First-principles data

Within r2SCAN meta-GGA, Sr2C3 (I-43d) is found to have a magnetic moment per atom of 0.00 μ_B/atom.